DFT results

formula; system; theory; remark; log10 of the rate constant of crossing the barrier in s⁻¹ (from the adsorbed state, 100 °C); log10 of the rate constant of crossing the barrier in s⁻¹ (from the adsorbed state, 200 °C); log10 of the rate constant of crossing the barrier in s⁻¹ (from the adsorbed state, 300 °C); log10 of the rate constant of crossing the barrier in s⁻¹ (from the adsorbed state, 400 °C)
SiO2(101) surface (α-cristobalite) bearing 4.9 OH/nm² as single silanols; "reaction O-Cu(acac)* + HCOOH → O-Cu(O2CH)* + Hacac (co-reactant's ligand exchange; following O-H* + Cu(acac)2 → O-Cu(acac)* + Hacac; the grafted Cu is bonded to one O of the surface), 1.63 nm² surface cell"; transition-state theory on rev-vdW-DF2//r2SCAN+rVV10; "r2SCAN+rVV10 missed its lab check on barriers; a higher saddle may lie on the way; the products lie above the transition state"; -0.6; 2.3; 4.2; 5.6